Simulation summary

| Compound | Symmetry | Case | Theory | Remark | Result |
|---|---|---|---|---|---|
| copper(II) oxide (CuO) | P4_2/mmc | Cu-site Bi (Bi_Cu), 1-in-16 replacement | PBEsol | - | D(E) averaged from about 0.4 eV below to about 0.4 eV above EF 0.549 states/eV per atom |
| Ga2Al2N2PSb | Amm2 | - | HSE06 | doubtful: it includes the strain energy of another functional's geometry | Ga4N2PSb–Al4N2PSb mixing energy (Amm2 endmembers as reference) 7.135 meV per atom |
| rubidium calcium fluoride (RbCaF3) | P4/mbm | (100)-oriented surface, 12.5 Å thin film | PBEsol | - | γ_surf 0.50 J m-2 |
| PtTa | P4/nmm | (110)-oriented surface, 14.2 Å thin film | HSE06 | doubtful: it includes the strain energy of another functional's geometry | γ_surf 2.25 J m-2 |
| InCuY4 | P2_1/m | (110)-oriented surface, 8.3 Å thin film | HSE06 | doubtful: it includes the strain energy of another functional's geometry | γ_surf 1.10 J m-2 |
| TlRbCsSb | Imm2 | (010)-oriented surface, 9.3 Å thin film | HSEsol | - | IP 2.28 eV |
| Al2Sc6CO | Fm-3m | Al-site Zn (Zn_Al), 1-in-8 replacement | r2SCAN | - | substitution energy 0.37 eV |
| V2TiC | Cmcm | - | SevenNet-0 (machine-learned potential) | without LO-TO splitting | highest Γ-point phonon frequency 514 cm-1 |
| Zn3AlAu2Sc3 | Cm | - | r2SCAN | doubtful: the cell and its end members may not have kept one structure | Sc3Au2Zn4–Sc3Au2Al4 mixing energy (C2/m endmembers as reference) -11.03 meV per atom |
| copper zinc tin sulfide (Cu2ZnSnS4) | I-42m | Sn-site Ta (Ta_Sn), 1-in-4 replacement | r2SCAN+rVV10 | doubtful: the moment doesn't fit the electron count, so bands are partly filled on this k-mesh | net spin magnetisation per cell 0.774 μ_B; highest spin magnetic moment among all atomic sites 0.440 μ_B |
| InAgMg2Ba | I4mm | - | HSE06 | - | bulk modulus K 34 GPa |
| AuScBaTe3 | P2_1/m | - | rev-vdW-DF2 | doubtful: it includes the strain energy of another functional's geometry | formation energy -1.13 eV per atom |